Crystal	Case	Functional	Remark	q_IAO(O) in the ground state [e]
a-ZrO₂ on a-Al₂O₃	O atom (bonded to 3 Zr at 2.04 to 2.12 Å; 2.3 Å from the defect's centre; 1.5 Å into the amorphous ZrO2 from the interface) at an O vacancy (charge -2; 1.9 Å into the amorphous ZrO2 from the interface) in a stack	HSE	one small model of the interface; the atoms were relaxed in a higher electronic state	-0.75
monoclinic HfO2(001) on amorphous SiO2	O atom (bonded to 2 Si at 1.75 Å and 1 Hf at 2.19 Å; 4.4 Å from the defect's centre; 0.3 Å into the amorphous SiO2 from the interface) at an O vacancy (charge +2; 1.9 Å into the amorphous SiO2 from the interface) in a stack	HSE	one small model of the interface; includes a wider rearrangement of the stack	-0.88
orthorhombic-phase (100) Hf₀.₅Zr₀.₅O₂ on top of a-Al₂O₃	O atom (bonded to 2 Al at 1.84 to 2.14 Å, 1 Hf at 2.22 Å and 1 Zr at 2.32 Å; 2.2 Å from the defect's centre; 0.1 Å into the amorphous Al2O3 from the interface) at an O vacancy (charge +2; at the interface) in a stack	HSE	one small model of the interface; the alloy is an ordered stand-in	-0.85
orthorhombic-phase (100) Hf₀.₅Zr₀.₅O₂ on top of a-SiO₂	O atom (bonded to 2 Si at 1.62 to 1.64 Å with an angle of 114°; 2.5 Å from the defect's centre; 4.4 Å into the amorphous SiO2 from the interface) at an O vacancy (charge 0; 5.7 Å into the amorphous SiO2 from the interface) in a stack	HSE	one small model of the interface; the alloy is an ordered stand-in	-0.92
a-Al₂O₃ on a-InGaZnO₄	O atom (bonded to 1 H at 0.98 Å, 1 Zn at 1.96 Å and 1 Ga at 1.99 Å; bonded to the added H; 1.7 Å into the amorphous InGaZnO4 from the interface) at Cu on Ga's site with added H (charge 0; spin moment 1 μB; 1.5 Å into the amorphous InGaZnO4 from the interface) in a stack	HSE	one small model of the interface; includes a wider rearrangement of the stack	-0.86
HfO₂ (amorphous) on WSe₂ (monolayer)	O atom (bonded to 3 Hf at 2.03 to 2.18 Å; 2.7 Å from the defect's centre; 6.3 Å into the amorphous HfO2 from the other interface) at interstitial H (charge -1; 6.6 Å into the amorphous HfO2 from the interface) in a stack	HSE06 on HSE06+D3(BJ) geometries	one small model of the interface; includes a wider rearrangement of the stack	-0.78
HfO₂-covered Ge(001)	O atom (bonded to 3 Hf at 2.06 to 2.26 Å; 4.0 Å from the defect's centre; 3.0 Å into the amorphous HfO2 from the interface) at a Ge dangling bond (backed by three Ge) with added Cl (charge 0; 0.2 Å into the amorphous HfO2 from the interface) in a stack	HSE	one small model of the interface; includes a wider rearrangement of the stack	-0.82
Hf₀.₅Zr₀.₅O₂/SiO₂ bilayer on (001) silicon	O atom (bonded to 3 Zr at 2.04 to 2.48 Å; 2.4 Å from the defect's centre; 3.7 Å into the amorphous Hf0.5Zr0.5O2 from the SiO2/Hf0.5Zr0.5O2 interface nearest the channel's lower face) at an O vacancy (charge 0; 2.8 Å into the amorphous Hf0.5Zr0.5O2 from the SiO2/Hf0.5Zr0.5O2 interface nearest the channel's lower face) in a stack	HSE	one small model of the interface	-0.80
SiO₂ on the (0001) and (000-1) surfaces of 4H-SiC	O atom (bonded to 2 Si at 1.61 to 1.62 Å with an angle of 156°; 3.1 Å from the defect's centre; 2.0 Å into the amorphous SiO2 from the interface at the C face (000-1) of 4H-SiC) at a C dangling bond (backed by three Si) with P in place of the C (charge 0; 0.3 Å into the 4H-SiC from the interface at the C face (000-1) of 4H-SiC) in a stack	HSE	one small model of the interface	-0.91
Si2N2O on Si(001)	O atom (bonded to 2 Si at 1.58 to 1.61 Å with an angle of 147°; 3.0 Å from the defect's centre; 2.6 Å into the amorphous Si2N2O from the interface) at a Si dangling bond (backed by two N and one O) with added F (charge 0; 3.2 Å into the amorphous Si2N2O from the interface) in a stack	HSE	one small model of the interface	-0.89